When MgPtPdAl [F-43m] is calculated with SevenNet-l3i5 (machine-learned potential), the lowest Γ-point phonon frequency excluding acoustic modes (imaginary reported as negative) is 114.4 1/cm.
When Rh2ZnAl [Fm-3m] (uniaxial [001] strain of +2%) is calculated with DFT-HSE06, the lowest Γ-point phonon frequency excluding acoustic modes (imaginary reported as negative) is 194.6 1/cm.
We ran PET-OMat-S (machine-learned potential) on LaAlTe2 [Pm] (uniaxial [001] strain of -3.6%) and found that its lowest Γ-point phonon frequency excluding acoustic modes (imaginary reported as negative) is 72.50 1/cm.
We ran r²SCAN+D4 on Rb2Ca2SbBi [P4mm] (uniaxial [100] strain of -1.5%) and found that its lowest Γ-point phonon frequency excluding acoustic modes (imaginary reported as negative) is 46.86 1/cm, its average high-frequency dielectric constant is 5.719 and its long-wavelength index of refraction (isotropic average) is 2.391.
When MgAg2GeS4 [I-42m] is calculated with PET-OMAD-S (machine-learned potential), the lowest Γ-point phonon frequency excluding acoustic modes (imaginary reported as negative) is 53.79 1/cm.
We ran DFT-r2SCAN on Na2SrGeCl6 [R3] and found that its lowest Γ-point phonon frequency excluding acoustic modes (imaginary reported as negative) is 72.42 1/cm, its average high-frequency dielectric constant is 3.010, its long-wavelength index of refraction (isotropic average) is 1.735 and its double refraction (n_e − n_o) is -0.003.
When Sr2OI2 [Ibam] is calculated with DFT-r2SCAN, the lowest Γ-point phonon frequency excluding acoustic modes (imaginary reported as negative) is 42.73 1/cm, the average high-frequency dielectric constant is 3.652 and the long-wavelength index of refraction (isotropic average) is 1.911.
We ran DFT-PBEsol on CdZn3S4 [R3m] (at 3 GPa) and found that its lowest Γ-point phonon frequency excluding acoustic modes (imaginary reported as negative) is 37.32 1/cm.